Hf5Ge3 in #193, at a temperature of 300 K
functional: r2SCAN meta-GGA
remark: metallic, and in good metals electrons carry most of the heat; the lattice part leaves out scattering by electrons, so may be too high
electronic thermal conductivity κe at 300 K estimated using the Wiedemann-Franz law: 20 W/m·K
lattice thermal conductivity along the a axis within a single 100 nm grain: 3.7 W/m·K
single-grain lattice thermal conductivity κl (b axis, 100 nm grain): 3.7 W/m·K
lattice thermal conductivity along the c axis within a single 100 nm grain: 7.3 W/m·K

TaPd in #129, at a temperature of 300 K
functional: r2SCAN meta-GGA
remark: metallic, and in good metals electrons carry most of the heat; the lattice part leaves out scattering by electrons, so may be too high
electronic thermal conductivity κe at 300 K estimated using the Wiedemann-Franz law: 50 W/m·K
κ_lat (a axis): 18 W/m·K
lattice thermal conductivity κl in the b direction: 18 W/m·K
LTC along the c-axis: 13 W/m·K

iron monosilicide in #221, at a temperature of 300 K
functional: r2SCAN meta-GGA
remark: metallic, and in good metals electrons carry most of the heat; the lattice part leaves out scattering by electrons, so may be too high
electronic thermal conductivity κe at 300 K estimated using the Wiedemann-Franz law: 59 W/m·K
lattice thermal conductivity (kL): 42 W/m·K
isotopically pure lattice thermal conductivity: 45 W/m·K
lattice thermal conductivity of a polycrystal with 100 nm grains: 31 W/m·K
lattice heat diffusivity: 13 mm²/s
isochoric heat capacity Cv: 3.38 MJ/(m³ K)
anharmonic phonon line width in % of frequency (heat-capacity-weighted average): 0.54
experimental value: FeSi (P213): thermal conductivity 10.1 W/(m K) (293 K)

VPd3 in Pm-3m, at 300 K
functional: r2SCAN meta-GGA
remark: metallic, and in good metals electrons carry most of the heat; the lattice part leaves out scattering by electrons, so may be too high
electronic thermal conductivity at 300 K from the Wiedemann–Franz law (PBEsol): 22 W/m·K
lattice thermal conductivity (kL): 5.4 W/m·K
isotopically pure lattice thermal conductivity: 5.5 W/m·K
lattice thermal conductivity of a polycrystal with 100 nm grains: 4.5 W/m·K
lattice heat diffusivity: 2.0 mm²/s
isochoric heat capacity Cv: 2.72 MJ/(m³ K)
anharmonic phonon line width in % of frequency (heat-capacity-weighted average): 1.7

Ir5Sn7 in I4mm, at 300 K
functional: r2SCAN meta-GGA
remark: metallic, and in good metals electrons carry most of the heat; the lattice part leaves out scattering by electrons, so may be too high
electronic thermal conductivity κe at 300 K estimated using the Wiedemann-Franz law: 12 W/m·K
lattice thermal conductivity along the a axis within a single 100 nm grain: 1.8 W/m·K
single-grain lattice thermal conductivity κl (b axis, 100 nm grain): 1.8 W/m·K
lattice thermal conductivity along the c axis within a single 100 nm grain: 1.7 W/m·K

C49 TiSi2 in Cmcm, at 300 K
functional: r2SCAN meta-GGA
remark: metallic, and in good metals electrons carry most of the heat; the lattice part leaves out scattering by electrons, so may be too high
electronic thermal conductivity κe at 300 K estimated using the Wiedemann-Franz law: 43 W/m·K
κ_lat (a axis): 44 W/m·K
lattice thermal conductivity κl in the b direction: 19 W/m·K
LTC along the c-axis: 52 W/m·K
experimental value: TiSi2 (Fddd): thermal conductivity 46 W/(m K) (298 K), thermal conductivity 46.4 W/(m K) (293 K)

Nb5B6 in Cmmm, at 300 K
functional: r2SCAN meta-GGA
remark: metallic, and in good metals electrons carry most of the heat; the lattice part leaves out scattering by electrons, so may be too high
electronic thermal conductivity κe at 300 K estimated using the Wiedemann-Franz law: 59 W/m·K
lattice thermal conductivity (kL): 110 W/m·K
isotopically pure lattice thermal conductivity: 110 W/m·K
lattice thermal conductivity of a polycrystal with 100 nm grains: 36 W/m·K
lattice heat diffusivity: 39 mm²/s
isochoric heat capacity Cv: 2.72 MJ/(m³ K)
anharmonic phonon line width in % of frequency (heat-capacity-weighted average): 0.23

AuAl in P21/m, at 300 K
functional: r2SCAN meta-GGA
remark: metallic, and in good metals electrons carry most of the heat; the lattice part leaves out scattering by electrons, so may be too high
electronic thermal conductivity at 300 K from the Wiedemann–Franz law (PBEsol): 69 W/m·K
lattice thermal conductivity (kL): 2.5 W/m·K
isotopically pure lattice thermal conductivity: 2.5 W/m·K
lattice thermal conductivity of a polycrystal with 100 nm grains: 1.8 W/m·K
lattice heat diffusivity: 1.1 mm²/s
isochoric heat capacity Cv: 2.27 MJ/(m³ K)
anharmonic phonon line width in % of frequency (heat-capacity-weighted average): 3.5

PdSn in #62, at a temperature of 300 K
functional: r2SCAN meta-GGA
remark: metallic, and in good metals electrons carry most of the heat; the lattice part leaves out scattering by electrons, so may be too high
electronic thermal conductivity κe at 300 K estimated using the Wiedemann-Franz law: 61 W/m·K
κ_lat (a axis): 3.8 W/m·K
lattice thermal conductivity κl in the b direction: 2.9 W/m·K
LTC along the c-axis: 2.6 W/m·K

Ta3AlC2 in #194, at a temperature of 300 K
functional: r2SCAN meta-GGA
remark: metallic, and in good metals electrons carry most of the heat; the lattice part leaves out scattering by electrons, so may be too high
electronic thermal conductivity κe at 300 K estimated using the Wiedemann-Franz law: 28 W/m·K
lattice thermal conductivity (kL): 40 W/m·K
isotopically pure lattice thermal conductivity: 41 W/m·K
lattice thermal conductivity of a polycrystal with 100 nm grains: 19 W/m·K
lattice heat diffusivity: 17 mm²/s
isochoric heat capacity Cv: 2.44 MJ/(m³ K)
anharmonic phonon line width in % of frequency (heat-capacity-weighted average): 0.28

anticotunnite dimagnesium silicide, at a temperature of 300 K
functional: r2SCAN meta-GGA
remark: metallic, and in good metals electrons carry most of the heat; the lattice part leaves out scattering by electrons, so may be too high
electronic thermal conductivity κe at 300 K estimated using the Wiedemann-Franz law: 12 W/m·K
κ_lat (a axis): 2.2 W/m·K
lattice thermal conductivity κl in the b direction: 2.0 W/m·K
LTC along the c-axis: 2.4 W/m·K
experimental value: Mg2Si (Fm-3m): thermal conductivity 8 W/(m K); Mg2Si (antifluorite, Fm-3m): thermal conductivity 7.9 W/(m K) (lattice part)

Zr2S in Pnnm, at 300 K
functional: r2SCAN meta-GGA
remark: metallic, and in good metals electrons carry most of the heat; the lattice part leaves out scattering by electrons, so may be too high
electronic thermal conductivity at 300 K from the Wiedemann–Franz law (PBEsol): 6.1 W/m·K
lattice thermal conductivity (kL): 7.5 W/m·K
isotopically pure lattice thermal conductivity: 7.8 W/m·K
lattice thermal conductivity of a polycrystal with 100 nm grains: 4.5 W/m·K
lattice heat diffusivity: 3.7 mm²/s
isochoric heat capacity Cv: 2.04 MJ/(m³ K)
anharmonic phonon line width in % of frequency (heat-capacity-weighted average): 0.68

Pt6Si5 in #11, at a temperature of 300 K
functional: r2SCAN meta-GGA
remark: metallic, and in good metals electrons carry most of the heat; the lattice part leaves out scattering by electrons, so may be too high
electronic thermal conductivity at 300 K from the Wiedemann–Franz law (PBEsol): 17 W/m·K
lattice thermal conductivity (kL): 2.0 W/m·K
isotopically pure lattice thermal conductivity: 2.1 W/m·K
lattice thermal conductivity of a polycrystal with 100 nm grains: 1.5 W/m·K
lattice heat diffusivity: 0.84 mm²/s
isochoric heat capacity Cv: 2.45 MJ/(m³ K)
anharmonic phonon line width in % of frequency (heat-capacity-weighted average): 3.3

alpha-moly disilicide in #139, at a temperature of 300 K
functional: r2SCAN meta-GGA
remark: metallic, and in good metals electrons carry most of the heat; the lattice part leaves out scattering by electrons, so may be too high
electronic thermal conductivity κe at 300 K estimated using the Wiedemann-Franz law: 50 W/m·K
κ_lat (a axis): 36 W/m·K
lattice thermal conductivity κl in the b direction: 36 W/m·K
LTC along the c-axis: 46 W/m·K
experimental value: thermal conductivity 48.5 W/(m K) (293 K), thermal conductivity 58.9 W/(m K) (C11b)

NiPdSi2 in #11, at a temperature of 300 K
functional: r2SCAN meta-GGA
remark: metallic, and in good metals electrons carry most of the heat; the lattice part leaves out scattering by electrons, so may be too high
electronic thermal conductivity κe at 300 K estimated using the Wiedemann-Franz law: 47 W/m·K
κ_lat (a axis): 6.3 W/m·K
lattice thermal conductivity κl in the b direction: 5.5 W/m·K
LTC along the c-axis: 6.4 W/m·K